Within PBEsol, S diffusion along the Σ17 (410)[001] symmetric tilt grain boundary in fcc Cu (remark: the same calculation in r2SCAN missed its lab check) is found to have an activation enthalpy of diffusion in the [001] direction, including any defect formation enthalpy of 0.64 eV and an activation enthalpy of diffusion in the [1-40] direction, including any defect formation enthalpy of 1.43 eV. tetragonal stannic oxide (space group P42/mnm) (rutile-type structure, shear on (010) along [001], other stresses relaxed) was studied in r²SCAN, where its d(Sn–O) of the most stretched bond at shear strain γ = 17.5% equals 2.096 Å, its d(Sn–O) of the most stretched bond at shear strain γ = 21% equals 2.111 Å, its d(Sn–O) of the most stretched bond at shear strain γ = 24.5% equals 2.128 Å, its d(Sn–O) of the most stretched bond at shear strain γ = 28% equals 2.149 Å, its d(Sn–O) of the most stretched bond at shear strain γ = 31.5% equals 2.169 Å and its d(Sn–O) of the most stretched bond at shear strain γ = 35% equals 2.192 Å. A neutral S atom on Sb's site in bare InSb(110) (1.80 nm² surface cell) was studied in HSE06-D3(BJ)//r2SCAN+rVV10 (remark: r2SCAN+rVV10 missed its lab check; its electronic state is in doubt), where its E_seg (layer 6 → top layer), negative if favorable equals -0.78 eV, its segregation energy, 6th atomic layer → 2nd atomic layer (negative = favourable) equals -0.28 eV, its E_seg(6→3), negative = favourable equals 0.00 eV and its energy change on moving the atom from the sixth to the fourth layer equals -0.05 eV. Within HSE06-D3(BJ)//r2SCAN+rVV10, the reaction Si2H5* → SiH2* + SiH3* (decomposition of an adsorbed fragment; the group's SiH3 moves to a surface Ge atom that is three or more bonds from its site, and its Si atom bonds to a surface Ge atom that is two bonds from its site) at the two atoms of one dimer (Ge-Si2H5 and Ge-H) on otherwise clean germanium (001)-(2×1) surface (2.56 nm² surface cell) (remark: not checked against measurements; a state with two lone dangling bonds may have a lower, spin-polarized form; other bonds change too; the reference surface relaxed to a lower form) is found to have an energy of the products relative to the reactants of 0.33 eV.